We ran LDA on TaP (space group Cmcm) (+1% biaxial strain in the (001) plane) and found that its average volume per atom is 14.9 Å^3/atom. We ran PBEsol on RuNi5 (space group Cmmm) and found that its density ρ is 10.04 g/cm³, its mean distance to the closest neighbouring atom is 2.479 Å, its lattice parameter a is 3.524 Å, its length of lattice vector b is 10.55 Å, its cell length c is 3.509 Å and its Ru-site bond length averaged over the 12 nearest neighbours is 2.487 Å. We ran PBEsol on NaAgC2N2 (space group R-3m) and found that its formation energy from the elements is 0.09 eV atom⁻¹. We ran r2SCAN on PbSn2S3 (space group P-3m1) (-1.5% uniaxial strain along [1-100]) and found that its E(ε) − E(0) is 1.173 meV atom⁻¹ and its uniaxial tensile stress (negative in compression) is -0.958 GPa. We ran LDA on hexagonal NbB2 (+4.5% shear strain between [11-20] and [0001]) and found that its reflectance at 589 nm is 69.40 %, its refractive index n (λ = 589 nm) is 2.115, its optical extinction coefficient at a wavelength of 589 nm is 4.236, its refractive index n (λ = 193 nm) is 2.480 and its optical extinction coefficient at a wavelength of 193 nm is 2.179. We ran PBEsol on TiFeIr6 (space group P-6m2) (remark: not the ground state) and found that its density of electronic states g(E) within roughly 0.2 eV on either side of the Fermi level is 0.790 states/eV per atom, its spin polarisation near the Fermi level is 31.40 %, its G_VRH is 165.8 GPa, its Hill Young's modulus E_H is 422.6 GPa, its elastic stiffness coefficient c11 is 561.1 GPa and its elastic stiffness coefficient c12 is 178.8 GPa. When RbK2CoF5 (space group P4/mbm) is calculated with PBE+U, the largest single-site spin moment (m_max) is 2.730 μ_B. We ran WC on NiGaO3 (space group P6_3/mmc) (on the lattice of MnGaO3) and found that its net magnetization is 0.20 Bohr magnetons per atom.